According to GGA-PBEsol, Ge substituting for Sb (site 1 of 3) in Ba2AgZn3Sb4 in C222 (1 in 12) (remark: doubtful) has an average DOS within approximately ±0.4 eV of the Fermi level of 0.235 states/eV per atom.
According to HSE, the Li(Mg) defect in TiHf2Mg2 in #139 (1 in 10) has an average DOS within approximately ±0.4 eV of the Fermi level of 0.603 states/eV per atom.
At the optB88-vdW level, Ni2PtFe2Mn in #6 shows an average DOS within approximately ±0.4 eV of the Fermi level of 0.913 states/eV per atom, a spin polarization ratio near the Fermi energy of -15.59 % and a maximum spin magnetic moment on a single atom of 3.190 μB.
According to GGA-PBEsol, Sc3S4 in #139 has an average DOS within approximately ±0.4 eV of the Fermi level of 0.291 states/eV per atom.
According to HSE, CuAg5Mg2 in #55 has an average DOS within approximately ±0.4 eV of the Fermi level of 0.241 states/eV per atom.
According to r²SCAN+SOC, Ta3MoAs3P in Cm has an average DOS within approximately ±0.4 eV of the Fermi level of 0.357 states/eV per atom.
At the LDA level, the neutral V(Ga) defect in Ga6LaCa2 in #162 (54-atom cell) shows an average DOS within approximately ±0.4 eV of the Fermi level of 0.525 states/eV per atom.
According to r²SCAN, a neutral C interstitial in Ti3B2 in P4/mbm (30-atom cell) has an average DOS within approximately ±0.4 eV of the Fermi level of 0.821 states/eV per atom.